When Sn(NMe2)4 adsorbed on TiN(111), with a full layer of O in the places of the next N (coverage 1.08 per nm², intact) is calculated with r²SCAN+rVV10 (remark: an idealized termination; a bond of the surface opens), the shortest N-Ti bond length between adsorbate and surface is 2.27 Å, the largest change in Sn-N bond length on adsorption is 0.062 Å, the largest change in C-N bond length on adsorption is 0.031 Å and the largest change in C-H bond length on adsorption is -0.010 Å.